Simulation summary

## 4H-SiC(112̄0) with hydrogen surface termination, reaction CH4(g) + H* → CH3* + H2(g) (exchange with a surface group; the two bonds swap partners) at a surface Si atom, 1.07 nm² supercell
transition-state theory on RPBE//r2SCAN+rVV10 results
remark: not checked against measurements
log10 of the reaction rate per free site (s⁻¹) from the gas phase at 1 Torr and 1100 °C: -9.8
log10 of the reaction rate per free site (s⁻¹) from the gas phase at 1 Torr and 1350 °C: -7.6
log10 of the reaction rate per free site (s⁻¹) from the gas phase at 1 Torr and 1600 °C: -5.9

## H-terminated Si(110) (one H per surface Si atom), etch step H2O2(g) → H2O (near the surface, with no covalent bond to it) + O (on the site's own Si and its neighbour Si), with the surface's Si-Si parted (the first reaction of H2O2 near the Si-Si back bond of (*Si)(*SiH)SiF2; once the site has reacted with 1 HF), 1.25 nm² surface cell
transition-state theory on HSE06-D3(BJ)//r2SCAN+rVV10 with a ωB97M-V cluster correction results
remark: r2SCAN+rVV10 missed its lab check on barriers; another bond may react more easily
log10 of the reaction rate per free site in s⁻¹ from the gas phase at 1 Torr and 25 °C: -7.6
log10 of the reaction rate per free site in s⁻¹ from the gas phase at 1 Torr and 250 °C: -3.6
log10 of the reaction rate per free site in s⁻¹ from the gas phase at 1 Torr and 600 °C: -1.3
log10 k (k in s⁻¹, reaction from the adsorbed state, 25 °C): -1.9
log10 k (k in s⁻¹, reaction from the adsorbed state, 250 °C): 3.8
log10 k (k in s⁻¹, reaction from the adsorbed state, 600 °C): 6.9